DFT results

cubic N4 Si3 in Fd-3m (on the lattice of Ge3N4) was studied in PBE, where its static relative permittivity equals 18.8. Measurements on unstrained N4 Si3 (phase not stated) find a static permittivity of 7.5 (300 K). cubic Ge1 Pt1 Ti1 in F-43m (on the lattice of HfPtGe) was studied in PBE, where its calculated smallest valence-to-conduction band gap at the same k-point equals 1.497 eV.